Bi2MnFeO6 (R3, no. 146) | revPBE | magnetic moment: 0.7 μB per atom
nickel, FM spin arrangement | LDA | magnetic moment: 0.6 μB per atom; vs measured: Ni (Fm-3m): saturation moment per atom = 0.62 μB (ground state)
L12 Pt3Ni (Pm-3m, no. 221) | rSCAN (remark: doubtful) | magnetic moment: 0.4 μB per atom
quadruple perovskite calcium copper ruthenate | LAK (remark: doubtful: the cell isn't fully relaxed) | magnetic moment: 0.4 μB per atom
CoCuAl2 (P4/mmm) | r2SCAN | magnetic moment: 0.2 μB per atom
Ag4VFe3O8 (P1, no. 1) | PBE+U | magnetic moment: 0.2 μB per atom
CdCoO2 (Pmmm, no. 47) | PBE | magnetic moment: 0.0 μB per atom
Pb2TiNbO6 (P4/mmm, no. 123) | RPBE | magnetic moment: 0.1 μB per atom